First-principles data

Within DFT-r2SCAN, Zr₂Mo₂C₃ (space group C2/m) is found to have a crystallographic density D_x of 7.40 g cm⁻³, an E_hull (compound itself excluded from the hull) of 6 meV/atom, a cohesive energy per atom of 7.12 eV atom⁻¹ and a DOS(E_F) of 0.43 per eV per atom.
Experiment gives YMn2Ge2 (I4/mmm) a density of 6.63 g/cm³ (ThCr2Si2 type, powder, 293 K, from lattice constants, neutron diffraction). YMn₂Ge₂ (space group I4/mmm) was studied in DFT-r2SCAN, where its crystallographic density D_x equals 6.31 g cm⁻³ and its cohesive energy per atom equals 4.26 eV atom⁻¹.